Al3Ag7 in C2/m by PET-MAD-S 1.6 (machine-learned potential) → mean atomic volume 16.6 Å³ per atom
Sn8AuNi in C222, (001) plane strained biaxially by -1% by PET-OMat-S (machine-learned potential) → mean atomic volume 24.7 Å³ per atom
LuScSb in I4/mmm by PET-OMat-S (machine-learned potential) → isotropic shear modulus μ (Hill approximation) 40.20 GPa, isotropic Young's modulus in the Voigt–Reuss–Hill (VRH) scheme 101.1 GPa, C11 105.5 GPa, C12 45.78 GPa, C13 45.68 GPa, C33 146.8 GPa
TiTaCa2O6 in R3 by HSE06 (remark: doubtful: it includes the strain energy of another functional's geometry) → formation energy per atom -3.10 eV atom⁻¹
Al6Zn6Y2La in Fmmm by r²SCAN → θ_D from the mean sound velocity 400.9 K
SnSr3Te4 in Pmm2 by HSE06 → calculated band gap 1.29 eV
PdNiPt8La2 in P6/mmm by HSEsol → density of electronic states g(E) within roughly 0.4 eV on either side of the Fermi level 0.541 states/eV per atom
RbCs3Se2 in I-42d by r²SCAN → formation energy per atom -1.28 eV atom⁻¹
A15 V3Ir in Pm-3n by TASK (remark: doubtful) → density of electronic states g(E) within roughly 0.2 eV on either side of the Fermi level 0.536 states/eV per atom
BiSbOSe2 in Cmc2_1 by HSE06 → calculated band gap 0.94 eV
beta-NaFeO2-type MgSiN2, at p = 6 GPa by r²SCAN → m_h* (harmonic average over directions) 1.403 m_0, median of the energy distribution of optical transitions 10.12 eV
WCo5 in Amm2 by r²SCAN → formation energy per atom 0.16 eV atom⁻¹